When CeCuOTe (P2_1/m) is calculated with r2SCAN, the electrons per atom (filled shells, O 2p) is 4.7, the band centre from the valence band top (filled shells, O 2p) is -4.80 eV, the electrons per atom (filled shells, Te 5s) is 1.7, the band centre from the valence band top (filled shells, Te 5s) is -12.36 eV, the electrons per atom (filled shells, Te 5p) is 4.7 and the band centre from the valence band top (filled shells, Te 5p) is -3.89 eV. We ran r2SCAN on Ca3Ni2Sn2 (Pbcm) and found that its electrons per atom (filled shells, Ni 3d) is 9.0, its band centre from the Fermi level (filled shells, Ni 3d) is -1.58 eV, its electrons per atom (filled shells, Sn 5s) is 1.6, its band centre from the Fermi level (filled shells, Sn 5s) is -7.58 eV, its electrons per atom (filled shells, Sn 5p) is 3.9 and its band centre from the Fermi level (filled shells, Sn 5p) is -2.25 eV. We ran r2SCAN on Y2Ti2Ge2N (I4/mmm) and found that its electrons per atom (filled shells, Y 4d) is 2.0, its band centre from the Fermi level (filled shells, Y 4d) is -2.58 eV, its electrons per atom (filled shells, Ti 3d) is 2.7, its band centre from the Fermi level (filled shells, Ti 3d) is -2.52 eV, its electrons per atom (filled shells, Ge 4s) is 1.4 and its band centre from the Fermi level (filled shells, Ge 4s) is -9.00 eV. We ran r2SCAN on Rh2Ge (Fm-3m) and found that its electrons per atom (filled shells, Rh 4d) is 8.4, its band centre from the Fermi level (filled shells, Rh 4d) is -2.23 eV, its electrons per atom (filled shells, Ge 4s) is 1.3, its band centre from the Fermi level (filled shells, Ge 4s) is -9.54 eV, its electrons per atom (filled shells, Ge 4p) is 2.6 and its band centre from the Fermi level (filled shells, Ge 4p) is -4.02 eV. When Sr2Mg6Zn3 (P-62m) is calculated with r2SCAN, the electrons per atom (filled shells, Zn 3d) is 10 and the band centre from the Fermi level (filled shells, Zn 3d) is -7.30 eV. We ran r2SCAN+rVV10 on PbAm3I8 (P3m1) and found that its electrons per atom (filled shells, I 5p) is 5.2 and its band centre from the valence band top (filled shells, I 5p) is -3.84 eV. We ran r2SCAN+U on Co2O(PO4) (I4_1/amd) and found that its electrons per atom (filled shells, Co 3d) is 7.0, its band centre from the Fermi level (filled shells, Co 3d) is -3.23 eV, its electrons per atom (filled shells, P 3p) is 1.0, its band centre from the Fermi level (filled shells, P 3p) is -6.08 eV, its electrons per atom (filled shells, O 2p) is 5.1 and its band centre from the Fermi level (filled shells, O 2p) is -3.78 eV. We ran r2SCAN on Sr2Pd3InSn4 (P-4m2) and found that its electrons per atom (filled shells, Sn 5s) is 1.5, its band centre from the Fermi level (filled shells, Sn 5s) is -7.49 eV, its electrons per atom (filled shells, Sn 5p) is 3.0 and its band centre from the Fermi level (filled shells, Sn 5p) is -2.74 eV. When SrCa7Mn5Ti3O23 (P1) is calculated with r2SCAN+U, the electrons per atom (filled shells, Mn 3d) is 4.8, the band centre from the Fermi level (filled shells, Mn 3d) is -4.77 eV, the electrons per atom (filled shells, Ti 3d) is 2.0, the band centre from the Fermi level (filled shells, Ti 3d) is -4.66 eV, the electrons per atom (filled shells, O 2p) is 5.1 and the band centre from the Fermi level (filled shells, O 2p) is -3.60 eV. We ran r2SCAN on UNiSn (F-43m) and found that its electrons per atom (filled shells, Sn 5s) is 1.2, its band centre from the Fermi level (filled shells, Sn 5s) is -7.52 eV, its electrons per atom (filled shells, Sn 5p) is 2.7 and its band centre from the Fermi level (filled shells, Sn 5p) is -2.35 eV. We ran r2SCAN on La2Pd2GeBi (P-6m2) and found that its electrons per atom (filled shells, Bi 6p) is 3.6 and its band centre from the Fermi level (filled shells, Bi 6p) is -2.46 eV. When Sc6Sb5Te (C2/m) is calculated with r2SCAN+rVV10, the electrons per atom (filled shells, Sc 3d) is 1.8, the band centre from the Fermi level (filled shells, Sc 3d) is -2.62 eV, the electrons per atom (filled shells, Sb 5s) is 1.6, the band centre from the Fermi level (filled shells, Sb 5s) is -9.73 eV, the electrons per atom (filled shells, Sb 5p) is 4.0 and the band centre from the Fermi level (filled shells, Sb 5p) is -2.86 eV.